First-principles data

formula, space group, theory, result, measured
defect stannite HgIn₂Te₄, -, AM05, orientation-averaged shear modulus G 13.5 GPa; Young's modulus of a randomly oriented polycrystal 33.8 GPa; aggregate Poisson's ratio 0.253; elastic tensor component C11 35.5 GPa; elastic tensor component C12 21.1 GPa; elastic tensor component C13 15.3 GPa, "C11 43.1 GPa (defect stannite, single crystal, ultrasonic pulse superposition), C12 25.4 GPa (defect stannite, single crystal, ultrasonic pulse superposition), C13 21.8 GPa (defect stannite, single crystal, 77 K or room temperature, ultrasonic pulse superposition)"
CaTaO₂N, Pmc2₁, r2SCAN+rVV10, cell length a 7.771 angstrom; cell parameter along the b axis 5.542 angstrom; unit cell dimension c 5.648 angstrom, -